Simulation summary

## KLiSnN2 (potassium lithium tin nitride) (P-4m2, no. 115)
PBE0@PBE results
calculated lowest direct band-gap energy E_dir: 2.187 eV

## cubic SnSrO3 (Pm-3m, no. 221)
mBJ results
calculated band gap: 2.84 eV
expt.: SnSrO3 (perovskite, Pnma): optical gap = 4.06 eV